Calculated properties

1. Ra2N2I (C2/c): r2SCAN+rVV10 mean Bader charge (Ra) 1.37 e, mean Bader charge (N) -0.96 e, mean Bader charge (I) -0.82 e
2. Sc6GeSb2Se3 (C2/m): r2SCAN mean Bader charge (Sc) 1.60 e, mean Bader charge (Ge) -1.96 e, mean Bader charge (Sb) -1.62 e, mean Bader charge (Se) -1.47 e